Computed values

| Compound | Symmetry | Case | Method | Remark | Result |
|---|---|---|---|---|---|
| Ru(0001), with a quarter layer of O in hcp hollows (2×2) | - | band of the scissor of CH2 bonded to C and Zn (one mode per cell) at the reacting site after the step ZnEt2 → ZnEt* + Et*, cell covering 1.0 square nanometres | rev-vdW-DF2 | such values missed their lab check in r2SCAN+rVV10; the product may have lower forms | vibrational frequency in the harmonic approximation 1400 1/cm |
| bare amorphous InGaZnO4 | - | band of the antisymmetric deformation of CH3 bonded to two Zn (2 modes per cell) at the reacting site after the step AlMe2* → AlMe* + Me* (earlier: AlMe3 monomer dissociates at its bond to Me), 1.2 nm² cell | r2SCAN+rVV10 | such values missed their lab check in r2SCAN+rVV10; one small patch, and a learned potential made the glass; the product may have lower forms | intensity-weighted band center in the harmonic approximation 1443 1/cm; harmonic freq. (deuterated, H → D) 1042 1/cm |
| otherwise H-covered Si(110) | - | band of the wag of BH2 bonded to Ge (one mode per cell) at the reacting site after the step BH3(g) → BH2* + H* (at two bonded surface atoms (bare Ge and bare Ge)), 1.3 nm² cell | r2SCAN+rVV10 | the product may have lower forms | vibrational frequency in the harmonic approximation 865 1/cm; harmonic freq. (deuterated, H → D) 679 1/cm |
| a-SiO$_2$ (4.1 OH/nm²) | - | band of the Si-O stretch of OH bonded to Si (mixed with the motion of the slab's own bonds; bend of OH bonded to Si; the higher in wavenumber of 2 such; one mode per cell) at the reacting site after the step O-H* + O-Si(nPr)Cl2* → (O)2Si(nPr)Cl* + HCl (earlier: Si(nPr)Cl3 binds at O-H and loses Cl as HCl), cell covering 1.5 square nanometres | DFT (PBEsol) | such values missed their lab check in r2SCAN+rVV10; one small patch, and a learned potential made the glass; the product may have lower forms | vibrational frequency in the harmonic approximation 1022 1/cm |
| zincite (ZnO) | - | Li$_{Zn}$–Li$_{i}$, charge 0, Cs symmetry, local vibrational mode: the 6th highest of 8, in a phonon gap | DFT (r2SCAN) | its lab check passed, but had no case like this; the structure may be metastable in r2SCAN | vibrational frequency in the harmonic approximation 346 1/cm; harmonic wavenumber with ⁶Li in place of ⁷Li at both of the defect's Li 349 1/cm; harmonic vibrational frequency with ¹⁸O substituted for ¹⁶O at an O site 1.82 Å from the defect Li atom 340 1/cm |
| OH/H$_2$O-terminated AlN(0001) (3:1 ratio, all surface Al atoms capped) | - | band of the torsion of OH2 bonded to Al (mixed with the Al-O stretch of OH bonded to Al; one mode per cell), cell covering 1.0 square nanometres | rev-vdW-DF2 | the slab has an unscreened polarization field | vibrational frequency in the harmonic approximation 750 1/cm |
| wurtzite GaN | - | Mn$_{Ga}$–Si$_{Ga}$, charge 0, Cs symmetry, local vibrational mode: the 6th highest of 8, in a phonon gap | DFT (r2SCAN) | its lab check passed, but had no case like this | vibrational frequency in the harmonic approximation 401 1/cm; wavenumber ν̃ in the harmonic approximation (Si-30 replacing Si-28 on the defect's Si site) 396 1/cm |
| zinc-blende AlAs | F-43m | Vac$_{Al}$–H$_{i}$, charge 0, C3v symmetry, local vibrational mode: the 2nd highest of 2, a bend or wag of H across its bond to As, 2-fold degenerate | DFT (r2SCAN) | the ground state's spin is unsure | vibrational frequency in the harmonic approximation 561 1/cm; harmonic vibrational frequency (64-site supercell, single k-point) 533 1/cm |
| β-Si3N4(0001) with 6.0 NH2 and 6.0 NH per nm² | - | band of the antisymmetric N-H stretch of weakly hydrogen-bonded NH2 bonded to Si (3 modes per cell) at the reacting site before the step N-H* + SiPh(OMe)3 → N-SiPh(OMe)2* + MeOH, 1.5 nm² cell | rev-vdW-DF2 | such values missed their lab check in r2SCAN+rVV10 | intensity-weighted band center in the harmonic approximation 3491 1/cm |
| HfZrO$_4$ | Pc | Si$_{Hf}$–O$_{i}$, polar orthorhombic phase, Hf and Zr in alternate (001) planes, charge +2, at a 4-fold site of O, C1 symmetry, local vibrational mode: the 3rd highest of 5, mainly a stretch of O-O | HSE06 at r2SCAN's lattice | its lab check passed, but had no case like this | vibrational frequency in the harmonic approximation 991 1/cm |
| 4H-SiC | P63mc | Mg on Si's site next to vanadium (V, which isn't a vacancy) on Si's site, 4H polytype, charge +1, Cs symmetry, local vibrational mode: the highest of 4, mostly of atoms other than the defect's Mg, in a phonon gap | PBEsol at r2SCAN's lattice | its lab check passed, but had no case like this | vibrational frequency in the harmonic approximation 653 1/cm |
| OH-terminated α-Al$_2$O$_3$(0001) with 15.3 bridging OH nm⁻² | - | band of the O-H stretch of hydrogen-bonded OH bonded to two Al (the lower in wavenumber of 2 such; one mode per cell) at the reacting site after the step O-H* + Si(nPr)Cl3 → O-Si(nPr)Cl2* + HCl, cell covering 1.4 square nanometres | DFT (PBEsol) | such values missed their lab check in r2SCAN+rVV10; the product may have lower forms | vibrational frequency in the harmonic approximation 3482 1/cm |
| 2H-MoS$_2$ | - | C$_{S}$–F$_{S}$, 2H polytype, at the measured lattice, charge -1, Cs symmetry, local vibrational mode: the 2nd highest of 4 | RPBE | - | vibrational frequency in the harmonic approximation 636 1/cm |
| clean Al(111) | - | band of the C-H stretch of CH bonded to Al and two C (mixed with the C-H stretch of CH bonded to two C; one mode per cell) at the reacting site after the step RuCp2 → Ru(C5H5)* + C5H5*, cell covering 1.1 square nanometres | rev-vdW-DF2 | such values missed their lab check in r2SCAN+rVV10; the product may have lower forms | vibrational frequency in the harmonic approximation 3080 1/cm |
| alpha-quartz GeO$_2$ | P3$_1$21 | Al$_{Ge}$–Si$_{Ge}$, charge -1, C1 symmetry, local vibrational mode: the 7th highest of 11, in a phonon gap | DFT (r2SCAN) | its lab check passed, but had no case like this; may lie within the host's longitudinal optical band | vibrational frequency in the harmonic approximation 629 1/cm |
| p(2×2) buckled-dimer reconstruction of clean Ge(100) | - | band of the rock of CH3 bonded to C (mixed with the rock of CH3 bonded to N; C-C stretch of CH3 bonded to C; the highest in wavenumber of 3 such; 5 modes per cell) at the reacting site after the step Hf(NEtMe)4 → Hf(NEtMe)3* + NEtMe*, cell covering 1.3 square nanometres | DFT (PBEsol) | another conformer than in r2SCAN+rVV10; the product may have lower forms | intensity-weighted band center in the harmonic approximation 1028 1/cm |
| hydroxylated monoclinic HfO$_2$(001) (bridging OH density 7.6 nm⁻²) | - | band of the bend of OH bonded to two Hf (the 2nd highest in wavenumber of 5 such; one mode per cell) at the reacting site after the step O-H* + (O)2HfCl2* → (O)3HfCl* + HCl (earlier: HfCl4 binds at O-H and loses Cl as HCl, then the grafted group loses Cl as HCl to another O-H; one surface proton had also moved), cell covering 1.1 square nanometres | r2SCAN+rVV10 | such values missed their lab check in r2SCAN+rVV10; the product may have lower forms | vibrational frequency in the harmonic approximation 1106 1/cm; harmonic freq. (deuterated, H → D) 802 1/cm |
| bare monoclinic ZrO$_2$ (-111) slab | - | band of the Si-O stretch of O bonded to Si and two Zr (mixed with the skeletal bend at Si bonded to three C and O; one mode per cell) at the reacting site after the step SiMe3(NMe2) → SiMe3* + NMe2*, cell covering 1.3 square nanometres | rev-vdW-DF2 | such values missed their lab check in r2SCAN+rVV10; the product may have lower forms | vibrational frequency in the harmonic approximation 866 1/cm |
| zinc-blende GaAs | F-43m | N$_{As}$–H$_{i}$, charge 0, C3v symmetry, local vibrational mode: the 2nd highest of 4, a bend or wag of H across its bond to N, 2-fold degenerate | RPBE at r2SCAN's lattice | - | harmonic vibrational frequency (64-site supercell, single k-point) 920 1/cm |
| hexagonal La2O3 | P-3m1 | Al on La's site next to a vacancy of O, charge +1, at a 6-fold site of O, C1 but nearly Cs symmetry, local vibrational mode: the 3rd highest of 4, mostly of atoms other than the defect's Al | PBEsol at r2SCAN's lattice | its lab check passed, but had no case like this | vibrational frequency in the harmonic approximation 628 1/cm |
| clean Mo(110) | - | band of the antisymmetric C-H stretch of CH3 bonded to three Mo (the higher in wavenumber of 2 such; one mode per cell) at the reacting site before the step Me* + H* → CH4 (earlier: CH4 dissociates at a bond to H), cell covering 1.1 square nanometres | rev-vdW-DF2 | such values missed their lab check in r2SCAN+rVV10 | vibrational frequency in the harmonic approximation 2791 1/cm |
| bare MgO(100) | - | band of the Si-C stretch of CH3 bonded to Mg and Si (mixed with the symmetric Si-C stretch of CH3 bonded to Si; one mode per cell) at the reacting site after the step SiMe3(NMe2) → SiMe3* + NMe2*, 1.4 nm² cell | HSE06-D3(BJ) | such values missed their lab check in r2SCAN+rVV10; the product may have lower forms | vibrational frequency in the harmonic approximation 615 1/cm |
| cubic ZnSe | - | H$_{i}$–H$_{i}$, charge 0, D2d symmetry, local vibrational mode: the highest of 3, mainly a stretch of H-H | RPBE at r2SCAN's lattice | - | harmonic vibrational frequency (64-site supercell, single k-point) 4168 1/cm |
| zinc-blende InP | - | Be$_{In}$–O$_{P}$, charge +2, Cs symmetry, local vibrational mode: the highest of 8 found about its light atoms, shared by the defect's Be and O | RPBE at r2SCAN's lattice | - | harmonic vibrational frequency (64-site supercell, single k-point) 1000 1/cm |